Simulation summary

With transition-state theory on ωB97M(2)//PBE0-D3(BJ), we obtain for the gas-phase reaction Te(NEt2)2 + NH3 → Te(NH2)(NEt2) + HNEt2 (remark: not checked against measurements; the barrier from the reactants' complex may be much higher) a log10 k_eff (s⁻¹) per molecule at 100 Pa co-reactant pressure and 200 °C of -6.7, a log10 k_eff (s⁻¹) per molecule at 100 Pa co-reactant pressure and 300 °C of -5.1 and a log10 k_eff (s⁻¹) per molecule at 100 Pa co-reactant pressure and 400 °C of -4.0.
Calculations on the gas-phase reaction Ga(OtBu)3 + NH3 → Ga(NH2)(OtBu)2 + tBuOH with transition-state theory on r2SCAN-D4//PBE0-D3(BJ) (remark: not checked against measurements; the saddle lies below the separated products; the reactants first form a complex; the barrier from the reactants' complex may be much higher) yield a log10 k_eff (s⁻¹) per molecule at 100 Pa co-reactant pressure and 200 °C of 5.5, a log10 k_eff (s⁻¹) per molecule at 100 Pa co-reactant pressure and 300 °C of 4.9 and a log10 k_eff (s⁻¹) per molecule at 100 Pa co-reactant pressure and 400 °C of 4.6.
Calculations on the gas-phase reaction Ti(OEt)4 + HF → TiF(OEt)3 + EtOH with transition-state theory on CCSD(T)//PBE0-D3(BJ) (remark: not checked against measurements; the reactants first form a complex; the barrier from the reactants' complex may be much higher) yield a log10 k_eff (s⁻¹) per molecule at 100 Pa co-reactant pressure and 200 °C of 4.6, a log10 k_eff (s⁻¹) per molecule at 100 Pa co-reactant pressure and 300 °C of 4.1 and a log10 k_eff (s⁻¹) per molecule at 100 Pa co-reactant pressure and 400 °C of 3.8.
With transition-state theory on ωB97M(2)//PBE0-D3(BJ), we obtain for the gas-phase reaction SiH3(NEt2) + NH3 → SiH3(NH2) + HNEt2 (remark: not checked against measurements; the barrier from the reactants' complex may be much higher) a log10 k_eff (s⁻¹) per molecule at 100 Pa co-reactant pressure and 200 °C of -11.1, a log10 k_eff (s⁻¹) per molecule at 100 Pa co-reactant pressure and 300 °C of -8.9 and a log10 k_eff (s⁻¹) per molecule at 100 Pa co-reactant pressure and 400 °C of -7.3.
Calculations on the gas-phase reaction ZrBr4 + HF → ZrFBr3 + HBr with transition-state theory on r2SCAN-D4//PBE0-D3(BJ) (remark: not checked against measurements; the barrier from the reactants' complex may be much higher) yield a log10 k_eff (s⁻¹) per molecule at 100 Pa co-reactant pressure and 200 °C of 4.4, a log10 k_eff (s⁻¹) per molecule at 100 Pa co-reactant pressure and 300 °C of 4.2 and a log10 k_eff (s⁻¹) per molecule at 100 Pa co-reactant pressure and 400 °C of 4.2.
Calculations on the gas-phase reaction Hf(MeCp)2Me(OMe) + HF → Hf(MeCp)2MeF + MeOH with transition-state theory on ωB97M-V//PBE0-D3(BJ) (remark: not checked against measurements; the reactants first form a complex; the barrier from the reactants' complex may be much higher) yield a log10 k_eff (s⁻¹) per molecule at 100 Pa co-reactant pressure and 200 °C of 4.3, a log10 k_eff (s⁻¹) per molecule at 100 Pa co-reactant pressure and 300 °C of 3.9 and a log10 k_eff (s⁻¹) per molecule at 100 Pa co-reactant pressure and 400 °C of 3.6.
With transition-state theory on ωB97M(2)//PBE0-D3(BJ), we obtain for the gas-phase reaction NiCp2 + NH3 → NiCp(NH2) + CpH (remark: not checked against measurements; the barrier from the reactants' complex may be much higher) a log10 k_eff (s⁻¹) per molecule at 100 Pa co-reactant pressure and 200 °C of -15.3, a log10 k_eff (s⁻¹) per molecule at 100 Pa co-reactant pressure and 300 °C of -12.0 and a log10 k_eff (s⁻¹) per molecule at 100 Pa co-reactant pressure and 400 °C of -9.7.
With transition-state theory on ωB97M(2)//PBE0-D3(BJ), we obtain for the gas-phase reaction Nb(NEt2)5 + NH3 → Nb(NH2)(NEt2)4 + HNEt2 (remark: not checked against measurements; the barrier from the reactants' complex may be much higher) a log10 k_eff (s⁻¹) per molecule at 100 Pa co-reactant pressure and 200 °C of -3.3, a log10 k_eff (s⁻¹) per molecule at 100 Pa co-reactant pressure and 300 °C of -2.4 and a log10 k_eff (s⁻¹) per molecule at 100 Pa co-reactant pressure and 400 °C of -1.7.